Calculated properties

Task: estimate the HSE06@PBE result for a sulfur atom occupying a selenium lattice site in Y<sub>2</sub>CdSe<sub>4</sub> (I4<sub>1</sub>/amd) (1 in 16).
Answer: calculated widest gap near the Fermi level 1.495 eV and calculated gap between filled and empty levels 1.495 eV

Task: estimate the DFT-r2SCAN result for a nitrogen atom occupying an oxygen lattice site (next to 2 Nb) in barium iron niobate (Ba<sub>2</sub>FeNbO<sub>6</sub>) (P4/mmm) (8.33% N).
Answer: density of states within about 0.4 eV of the Fermi level 0.099 states/eV per atom, spin polarisation near the Fermi level 59.95 %, net spin moment of the cell 8.982 μB and largest spin moment on one atom 3.802 μB

Q: What does DFT-PBEsol give for LaOBiTe<sub>2</sub> (Cmme)?
A: The lattice constant a is 5.999 Å, the lattice constant b is 6.009 Å and the lattice constant c is 15.79 Å.

Q: What does PET-OMat-S (machine-learned potential) give for the (001) surface of Ni3Sn2 (Pnma) (4.1 Å film)?
A: The surface energy is 1.09 J/m².

Task: estimate the DFT (LDA) result for neutral antisite cadmium on the chromium sublattice in spinel cadmium chromium selenide (28-atom cell).
Answer: calculated gap between filled and empty levels 0.000 eV

Q: What does optB88-vdW give for Ti<sub>2</sub>TaRu<sub>3</sub> (Cmmm) (remark: doubtful: it includes the strain energy of another functional's geometry)?
A: The formation energy is -0.62 eV per atom.

Task: estimate the DFT (LDA) result for Ge<sub>5</sub>SiP<sub>6</sub> (Cm) (remark: doubtful: the gap is so narrow that the bands may be inverted).
Answer: hole mass (harmonic mean over directions) 0.250 m_e

Task: estimate the optB88-vdW result for a (1 1 0)-oriented surface of bcc gold (6.9 Å film).
Answer: surface energy 1.29 J/m²
In experiments on Au (Fm-3m), the mean surface energy is 1.41 J/m² (near melting point).

Task: estimate the optB88-vdW result for a nanosheet of ordered Hf<sub>0.5</sub>Zr<sub>0.5</sub>SeTe (P2/m) (2 layers).
Answer: work function 5.15 eV

Q: What does r²SCAN0 give for C substituting for Ge (next to 4 Ge) in SiGe7 (P-43m) (1 in 56)?
A: The calculated widest gap near the Fermi level is 1.241 eV and the calculated gap between filled and empty levels is 1.241 eV.

Task: estimate the PET-MAD-S 1.6 (machine-learned potential) result for ordered Ga<sub>0.8</sub>Al<sub>0.2</sub>Sb (Imm2).
Answer: formation energy -0.24 eV per atom

Q: What does DFT (LDA) give for Ge<sub>2</sub>Sb<sub>2</sub>Se<sub>2</sub>TeS<sub>2</sub> (Cm)?
A: The formation energy is -0.25 eV per atom.

Task: estimate the DFT-r2SCAN result for an aluminum atom occupying a chromium lattice site in K2NiF4-type Sr<sub>2</sub>CrO<sub>4</sub> (1 in 5).
Answer: density of states within about 0.4 eV of the Fermi level 0.316 states/eV per atom, spin polarisation near the Fermi level 99.94 %, net spin moment of the cell 7 μB and largest spin moment on one atom 1.473 μB

Task: estimate the PBEsol0 result for Cd<sub>2</sub>Zn<sub>4</sub>S<sub>3</sub>Te<sub>2</sub>Se (Cm) (remark: doubtful: it includes the strain energy of another functional's geometry).
Answer: energy of mixing from Cd2Zn4S3Te3 and Cd2Zn4S3Se3 in the Cm structure 23.67 meV/atom

Q: What does DFT-PBEsol give for a (0 0 1)-oriented surface of LaAsO<sub>3</sub> (P2<sub>1</sub>/m) (12.1 Å film) (remark: doubtful: it includes the strain energy of another functional's geometry)?
A: The surface energy is 0.57 J/m².

Task: estimate the SCAN result for ordered CuI<sub>0.75</sub>Cl<sub>0.25</sub> (P-43m) (remark: doubtful: it includes the strain energy of another functional's geometry).
Answer: energy of mixing from CuI and CuCl in the F-43m structure 20.87 meV/atom